First-principles data

gas-phase reaction e + NFCl → NF + Cl⁺ + 2e by r2SCAN-D4//ωB97X-D3(BJ) (remark: not checked against measurements) => thermochemical reaction threshold ΔE(0 K) 15.15 eV
H-atom loss on electron ionization of gaseous ReH$_{2}$ (products: ReH⁺ + H + 2 e⁻) by CCSD(T)//ωB97X-D3(BJ) (remark: not checked against measurements; a ground state's spin is unsure) => thermochemical reaction threshold ΔE(0 K) 9.98 eV
gaseous CuCl2⁺, singlet, rearranged, cation of: copper dichloride by ωB97X-D3(BJ) => vibrational wavenumber in the harmonic approximation (mode 2 out of 3, lowest first) 194 cm^-1, vibrational wavenumber in the harmonic approximation (mode 3 out of 3, lowest first) 562 cm^-1
Ni$_{2}$Al$_{3}$ (P$\bar{3}$m1), Al lattice sites left vacant at random, 3.0 per 100 lattice sites, or 5% of the Al sites by r2SCAN on PBEsol geometries => DOS at E$_{F}$ 0.29 states/(eV atom)
pristine TiN(100), reaction RuO4 → RuO3* + O* at a full inhibitor layer of HCOOH (bound by HCOOH → CHO2* + ½ H2; 5.6 per nm²), less one molecule per cell,, 1.78 nm² cell, gas at 10 Pa by transition-state theory on optB88-vdW//r2SCAN+rVV10 (remark: not checked against measurements; with estimated vibrations) => activation energy for reaction out of the adsorbed state from the Arrhenius equation at 250 °C 0.54 eV, log10 of the first-order rate constant for reaction of the adsorbed species, in s⁻¹, at 250 °C 8.0, log10(k$_{rev}$/s⁻¹) at 250 °C 11.5, log₁₀ of the forward reaction rate per surface site (s⁻¹) at 250 °C, back reaction ignored 4.3
bare Ir(111), C atom (bonded to 3 C and Pt) of intact adsorbed Pt(MeCp)Me3, coverage 0.98 per nm² by r2SCAN ΔSCF on r2SCAN+rVV10 geometries (remark: its lab check passed, but had no case like this) => binding energy E$_{b}$ of the carbon 1s level with respect to the Fermi energy after calibration to one experimental line 284.53 eV
amorphous InGaZnO$_{4}$ (a-InGaZnO$_{4}$), O atom (neighbours Ga at 1.80 Å (which has 4 O), Zn at 1.87 Å (4 O), In at 2.20 Å (6 O); 3.53 Å from the defect) at an O vacancy (charge 0; the missing O was bonded to 1 Ga and 2 Zn; nearest metals Zn at 1.8 Å, Zn at 2.4 Å, Ga at 3.5 Å, Zn at 3.6 Å and Zn at 3.6 Å) by r2SCAN (remark: not checked against measurements; a learned potential made the glass; it may ionize in a larger cell; includes a lasting rearrangement of the glass; with the core hole its sign may differ) => initial-state ΔBE(O 1s) vs. the O mean in the defect-free film -0.51 eV, initial-state O 1s core-level shift (CLS) from the same atom's binding energy in the pristine structure -0.70 eV
bare monoclinic WO$_{3}$(001) substrate, ordered monolayer of the phosphonic acid C6H7O3P (R-PO(OH)2 → RPO3H* + H*, R = phenyl, H* on a surface anion), 3.69 molecules per nm², 2 per cell by optB88-vdW on rev-vdW-DF2 geometries (remark: not checked against measurements; protons moved, so the layer isn't quite the equation's product) => grafting energy per molecule from the vapour onto the ungrafted surface (favourable when negative) -2.49 eV
non-polar orthorhombic (Pbcn) HfO2 with Zr on 25% of the cation sites, with the dopants filling adjacent cation planes in turn, normal to the polar phase's a axis, stress-free, Hf24Zr8O64 cell by r2SCAN+rVV10 => min(a$_{pc}$, b$_{pc}$, c$_{pc}$) 4.923 Å, pseudocubic lattice parameter b$_{pc}$, with a$_{pc}$ ≤ b$_{pc}$ ≤ c$_{pc}$ 5.207 Å, longest pseudocubic axis 5.709 Å
gas-phase reaction WO2Br2 + SiH4 → WO2HBr + SiH3Br by ωB97M(2)//PBE0-D3(BJ) (remark: not checked against measurements) => enthalpy change of the reaction at 298 K 54.4 kJ/mol
[MnO$_{3}$(OH)]⁻(aq), tetrahedral, doublet by ωB97M-V/SMD//B3LYP-D4 with no outer waters => smallest Mn–O Wiberg index among the oxo groups 1.40, highest Mn–oxo Wiberg bond order 1.46, Wiberg bond index (WBI) between Mn and the hydroxo ligand 0.68
a free-standing (0001) film of 10 cation layers cut from layered hexagonal (P63/mmc) ZnO, indexed on a 3.4 × 3.4 × 4.4 Å cell, bare by one-shot HSE06 on r2SCAN+rVV10 orbitals and geometries (remark: not checked against measurements; the k-mesh can miss a band edge) => ionization energy averaged over both surfaces 6.79 eV, EA (average of both surfaces) 3.88 eV, computed energy gap (counting any surface states) 2.91 eV